When a free-standing 2D crystal of Pt₂TiSe₃S₃ is calculated with r²SCAN+D3(BJ) (remark: doubtful), the ionization energy is 5.85 eV.

We ran DFT-LDA on Nb₃HfSi₄ in Pm and found that its mean atomic volume is 15.2 Å3/atom.

We ran revPBE on a free-standing 2D crystal of PtSSe and found that its calculated smallest direct gap is 1.691 eV.

We ran DFT (PBEsol) on CuBiPI in R3m and found that its softest optical mode frequency at q = 0 (negative if unstable) is 54.04 1/cm.